Calculated properties

We ran r2SCAN molecular dynamics on one impact of a neutral 50 eV Ar atom on fluorinated m-HfO2(-111) (18.3 F/nm²) (75° off-normal incidence, trajectory 0.66 Å from F sitting 1.8 Å above the top and 1.29 Å from F sitting 1.0 Å above the top, 0 K substrate, depths referenced to the uppermost host atom, positive downward, negative above it) (remark: one trajectory, not a mean) and found that its kinetic energy of the slab (at 99.2 fs) is 7.34 eV, its kinetic energy of the slab (at 141.5 fs) is 8.14 eV and its kinetic energy of the slab (at 389.2 fs) is 5.11 eV.
When one impact of a neutral 25 eV H atom on clean (100) surface of silicon with buckled dimers in a p(2×2) arrangement (normally incident, aimed 1.79 Å from a top-layer Si atom and 0.84 Å from one 1.4 Å deep, substrate temperature 0 K, depths relative to the highest substrate atom, negative above it) is calculated with r2SCAN molecular dynamics (remark: the pseudopotentials make the closest collision's repulsion too low; one trajectory, not a mean), the kinetic energy of the slab (at 60.9 fs) is 5.36 eV.
We ran r2SCAN molecular dynamics on one impact of a neutral 50 eV Ar atom on β-Si3N4(0001) with 6.0 NH2 and 6.0 NH per nm² and a NH2-for-Cl exchange density of 6.0 nm⁻² (incidence normal to the surface, impact site 0.1 Å from the uppermost Si atom, passing 1.00 Å from Cl sitting 1.7 Å above the top and 0.10 Å from Si sitting 0.1 Å below the top, target at 0 K, depths relative to the host's topmost atom, positive down) (remark: one trajectory, not a mean) and found that its kinetic energy of the slab (at 0.8 fs) is 0.00 eV, its kinetic energy of the slab (at 5 fs) is 0.00 eV, its kinetic energy of the slab (at 9.2 fs) is 0.01 eV, its kinetic energy of the slab (at 13.4 fs) is 0.28 eV, its kinetic energy of the slab (at 18.8 fs) is 5.75 eV and its kinetic energy of the slab (at 25.3 fs) is 18.88 eV.